Simulation summary

According to ωB97X-D3(BJ), gaseous OsBr4⁻ (quartet, anion of: osmium tetrabromide) has a distance from the osmium centre to a ligand bromine atom of 2.426 Å, a smallest Br–Os–Br bond angle of 90 degrees and a maximum Br-Os-Br angle of 180 degrees.